First-principles data

Crystal  Space group  System  Method  Remark  Result
TiTaMoRh  F-43m  -  rSCAN  -  mean magnitude of the group velocity on the Fermi surface 3.921 10⁵ m/s
AlGeS₂  R-3m, #166  lattice fixed to that of AlSnS₂  r²SCAN  -  mean magnitude of the group velocity on the Fermi surface 4.923 10⁵ m/s; free-carrier plasma energy averaged over all directions 3.682 eV; unscreened plasma energy in the basal plane 3.986 eV; c-axis unscreened plasma energy 2.981 eV; (ρλ)_avg over directions 28.72 10⁻¹⁶ Ω m²; resistivity–mean free path product in the basal plane 25.30 10⁻¹⁶ Ω m²
VAgSi₂  P4/mmm, #123  -  r2SCAN+D3(BJ)-ATM  doubtful  mean magnitude of the group velocity on the Fermi surface 3.517 10⁵ m/s
LiO (lithium peroxide)  P4₂/mmc, #131  -  BLYP  doubtful  mean magnitude of the group velocity on the Fermi surface 2.788 10⁵ m/s; unscreened plasma energy in the basal plane 1.439 eV
Ag₃Al  Pmm2, #25  -  SCAN  doubtful  mean magnitude of the group velocity on the Fermi surface 9.632 10⁵ m/s
LaBr₂ (lanthanum dibromide)  R3m, #160  -1.2% biaxial strain parallel to (0001)  vdW-DF3-opt1  -  mean magnitude of the group velocity on the Fermi surface 1.164 10⁵ m/s; elastic strain energy 1.636 meV atom⁻¹; avg. in-plane stress (+ = tension) -0.642 GPa
RuAu₃  Pm-3m, #221  -  r²SCAN  -  mean magnitude of the group velocity on the Fermi surface 2.588 10⁵ m/s; free-carrier plasma energy averaged over all directions 4.352 eV; (ρλ)_avg over directions 9.093 10⁻¹⁶ Ω m²
MgWRh₂  P4/mmm, #123  +4.5% biaxial strain parallel to (100)  WC  doubtful  mean magnitude of the group velocity on the Fermi surface 4.587 10⁵ m/s; elastic strain energy 55.33 meV atom⁻¹
Nb3In  Cmmm  -  WC  doubtful  mean magnitude of the group velocity on the Fermi surface 4.289 10⁵ m/s
InYSn2  P4/mmm  -  vdW-DF  doubtful  mean magnitude of the group velocity on the Fermi surface 6.790 10⁵ m/s
MoSi  P4/nmm  -  LDA  doubtful  mean magnitude of the group velocity on the Fermi surface 4.214 10⁵ m/s
Nb₃Zn  Pm-3m, #221  -  WC  doubtful  mean magnitude of the group velocity on the Fermi surface 3.541 10⁵ m/s